crystal	symmetry	case	theory	remark	nearest-neighbour Bi–Se distance, charge state +2 [angstrom]	Bi off-site displacement, q = +2 [angstrom]
ordered Mg0.125Zn0.875Se	F-43m	substitutional Bi on the Mg site (BiMg), ordered phase of the alloy	DD-RSH-CAM	this charge state isn't settled	2.70	0.04